Within MACE-MPA-0 (machine-learned potential), BaTa2As2O11 in R-3m is found to have a VRH shear modulus G of 40.92 GPa, an E_Hill of 103.2 GPa, a C11 of 171.6 GPa, a C12 of 72.32 GPa, a C13 of 36.82 GPa and a C33 of 78.15 GPa.
KSrIrH6 in F-43m was studied in LDA, where its VRH shear modulus G equals 22.21 GPa, its E_Hill equals 56.45 GPa, its C11 equals 72.12 GPa, its C12 equals 25.45 GPa and its C44 equals 21.50 GPa.
Within MACE-MPA-0 (machine-learned potential), intermetallic MgYZn4 in Immm is found to have a VRH shear modulus G of 31.07 GPa, an E_Hill of 79.13 GPa, an isotropic Poisson ratio (VRH) of 0.273, a longitudinal acoustic velocity (polycrystalline average) of 4.266 km s⁻¹, a polycrystalline transverse sound velocity of 2.383 km s⁻¹ and an elastic Debye temperature θ_D of 296.2 K.
barium bismuth sulfide (Ba2Bi2S5) in C2/m was studied in PET-OMAD-S (machine-learned potential), where its VRH shear modulus G equals 18.50 GPa, its E_Hill equals 49.36 GPa, its isotropic Poisson ratio (VRH) equals 0.334, its longitudinal acoustic velocity (polycrystalline average) equals 3.734 km s⁻¹, its polycrystalline transverse sound velocity equals 1.863 km s⁻¹ and its elastic Debye temperature θ_D equals 201.3 K.
ordered Sc0.5In0.25Al0.25N in Pm was studied in PET-OMAD-S (machine-learned potential), where its VRH shear modulus G equals 51.23 GPa, its E_Hill equals 137.4 GPa, its isotropic Poisson ratio (VRH) equals 0.341, its longitudinal acoustic velocity (polycrystalline average) equals 6.898 km s⁻¹, its polycrystalline transverse sound velocity equals 3.388 km s⁻¹ and its elastic Debye temperature θ_D equals 477.1 K.
Within MACE-MPA-0 (machine-learned potential), MgCd6O7 in Imm2 is found to have a VRH shear modulus G of 20.83 GPa, an E_Hill of 58.12 GPa, a highest Γ-point phonon frequency of the simulation cell of 493.4 cm^-1, an isotropic Poisson ratio (VRH) of 0.395, a longitudinal acoustic velocity (polycrystalline average) of 4.505 km s⁻¹ and a polycrystalline transverse sound velocity of 1.876 km s⁻¹.
zinc thallium aluminum sulfide (ZnTlAlS4) in I-4 was studied in PBEsol, where its VRH shear modulus G equals 21.44 GPa, its E_Hill equals 54.51 GPa, its C11 equals 59.38 GPa, its C12 equals 39.21 GPa and its C13 equals 26.74 GPa.
Within PET-MAD-S 1.6 (machine-learned potential), magnesium cadmium zinc telluride (MgCdZnTe3) in Imm2 is found to have a VRH shear modulus G of 16.40 GPa, an E_Hill of 43.26 GPa, an isotropic Poisson ratio (VRH) of 0.319, a longitudinal acoustic velocity (polycrystalline average) of 3.509 km s⁻¹, a polycrystalline transverse sound velocity of 1.810 km s⁻¹ and an elastic Debye temperature θ_D of 189.4 K.
Within PET-OMAD-S (machine-learned potential), sodium tribromide (NaBr3) in P-1 is found to have a VRH shear modulus G of 4.07 GPa, an E_Hill of 10.31 GPa, an isotropic Poisson ratio (VRH) of 0.267, a longitudinal acoustic velocity (polycrystalline average) of 1.976 km s⁻¹, a polycrystalline transverse sound velocity of 1.115 km s⁻¹ and an elastic Debye temperature θ_D of 114.8 K.
Within PET-MAD-S 1.6 (machine-learned potential), titanium indium sulfide (Ti2InS) in R3m is found to have a VRH shear modulus G of 54.97 GPa, an E_Hill of 141.0 GPa, a C11 of 174.4 GPa, a C12 of 67.97 GPa, a C13 of 79.01 GPa and a C33 of 174.3 GPa.
Within PBEsol, GaAlAsSb in Pmm2 is found to have a VRH shear modulus G of 34.18 GPa, an E_Hill of 86.20 GPa, an isotropic Poisson ratio (VRH) of 0.261, a theoretical Vickers hardness (H_v, empirical model) of 5.161 GPa, a longitudinal acoustic velocity (polycrystalline average) of 4.733 km s⁻¹ and a polycrystalline transverse sound velocity of 2.691 km s⁻¹.
Within Stillinger-Weber (force field), Cd2HgSeTe2 in Imm2 is found to have a VRH shear modulus G of 19.95 GPa, an E_Hill of 52.21 GPa, an isotropic Poisson ratio (VRH) of 0.309, a longitudinal acoustic velocity (polycrystalline average) of 3.305 km s⁻¹, a polycrystalline transverse sound velocity of 1.738 km s⁻¹ and an elastic Debye temperature θ_D of 182.6 K.